Calculated properties

[RPBE at r2SCAN's lattice] zinc-blende ZnS (F-43m), P on S's site, charge -1, Td symmetry: mean P–Zn distance over 4 neighbors of the defect P atom in a 64-site cell with one k-point = 2.264 angstrom